First-principles data

Formula; Symmetry; Case; Theory; Remark; Result
trigonal BaTiP2O8; No. 164; -; SevenNet-0+D3(BJ) (machine-learned potential); -; atomic volume 14.2 Å^3/atom
trigonal BaMgBiH; No. 156; -; r²SCAN-L; -; heat of formation -0.75 eV/atom
BaB2SiTe6; P1; -; r2SCAN meta-GGA; -; atomic volume 29.6 Å^3/atom
In2Te5; C2/m; +2.25% uniaxial strain along [010]; r²SCAN+D4; -; calculated band gap 0.83 eV
monoclinic MgHg3SSe2Te; No. 8; (100) in-plane biaxial strain of -1.2%; SevenNet-l3i5+D3(BJ) (machine-learned potential); without LO-TO splitting; highest phonon wavenumber at q = 0 (without LO–TO splitting) 330 1/cm
SbAsN6; R3; +0.5% uniaxial strain along [11-20]; HSE06 hybrid DFT; -; calculated min. direct gap 1.903 eV
orthorhombic Y4AgAl3; No. 47; -; DFT-LDA; -; atomic volume 22.0 Å^3/atom
hexagonal Ni3In2Ge; No. 191; (11-20) in-plane biaxial strain of -0.8%; PET-MAD-S 1.6 (machine-learned potential); -; atomic volume 15.9 Å^3/atom
Sr3MgN; Pm-3m; -; PET-MAD-S 1.6 (machine-learned potential); -; lowest zone-centre optic mode frequency (negative when imaginary) 91.63 1/cm
hexagonal YFI2; No. 194; (11-20) in-plane biaxial strain of +1.5%; HSE06+D3; -; perpendicular strain ε⊥ along the (11-20) normal -0.698 %
K2CdSiSe4; I-42m; -; r2SCAN meta-GGA; -; calculated min. direct gap 1.876 eV
rhombohedral SnGe4S2Se3; No. 160; -; GGA-PBEsol; without LO-TO splitting; highest phonon wavenumber at q = 0 (without LO–TO splitting) 246 1/cm
tetragonal BeMg3Te4; No. 121; -; HSE06 hybrid DFT; -; calculated band gap 3.23 eV
orthorhombic V5Al; No. 65; same cell size and shape as Nb5Al; SevenNet-l3i5 (machine-learned potential); -; lowest zone-centre optic mode frequency (negative when imaginary) -91.28 1/cm
orthorhombic RhGaS; No. 31; +2% [010] uniaxial strain, lateral dimensions fixed; GGA-PBEsol; without LO-TO splitting; highest phonon wavenumber at q = 0 (without LO–TO splitting) 397 1/cm
ScZn2; P6/mmm; -1% biaxial strain in the (0001) plane; r2SCAN meta-GGA; -; atomic volume 16.9 Å^3/atom
cubic Ba2AlNbO6; No. 225; -; HSE06 hybrid DFT; -; calculated band gap 4.46 eV
orthorhombic S; No. 63; -; DFT-LDA; doubtful: it relaxed to a cell whose proportions differ from the given one's by over 8%; lowest zone-centre optic mode frequency (negative when imaginary) 72.95 1/cm
orthorhombic Hg2Mg2STe2Se; No. 38; -; r2SCAN meta-GGA; -; CBM effective mass 0.11 mₑ
orthorhombic CaLuGaSi; No. 38; -; HSE06 hybrid DFT; -; density of states within about 0.2 eV of the Fermi energy 0.503 states/eV per atom
monoclinic Cu2CdSiSe2Te2; No. 5; -; MACE-MPA-0 (machine-learned potential); -; atomic volume 26.0 Å^3/atom
cubic Y3ScP4; No. 221; -; GGA-PBEsol; -; K0 93 GPa
Mg2Ga; P-62m; on the lattice of Mg2Si; HSE06 hybrid DFT; doubtful; density of states within about 0.2 eV of the Fermi energy 0.367 states/eV per atom
La2W4SiGe3C2; I4mm; +1.6% uniaxial strain along [110]; PET-MAD-S 1.6 (machine-learned potential); -; lowest zone-centre optic mode frequency (negative when imaginary) 82.82 1/cm